DFT results

compound; space group; functional; total magnetic moment per atom [μB/atom]
HfTiZr₄Ga₄ intermetallic; P4/m, tetragonal; PBEsol; 0.11